- Hg2SeTe [Pmn21], (100) surface, 4.5 Å film: LDA CBM depth below vacuum 4.26 eV
- GaTaOCl4, point defect Br(Cl) in a sheet, 1 in 16: PBEsol ionisation energy 6.80 eV
- NiBi [Cmcm]: PET-OMat-S (machine-learned potential) average volume per atom 19.1 Å³ per atom
- (100) AgNiLaSi2 surface [P4/nmm, no. 129], 6.3 Å film: vdW-DF3-opt1 vacuum work function 4.08 eV
- (100) Sn6Ni4Ca surface [I-42m, no. 121], 10.1 Å film: HSE06 density of states N(E) averaged over approximately EF ± 0.2 eV 0.426 states/eV per atom
- (10-10) ZnV2N surface [P63/mmc, no. 194], 7.4 Å film: PBEsol surface formation energy 2.71 J/m2
- (100) Zn5Au2Ca surface [Immm, no. 71], 9.5 Å film: PBEsol density of states N(E) averaged over approximately EF ± 0.2 eV 0.444 states/eV per atom
- Ca2Rh2SnSiN2 [P21/m]: HSE03 calculated band gap Eg 0.00 eV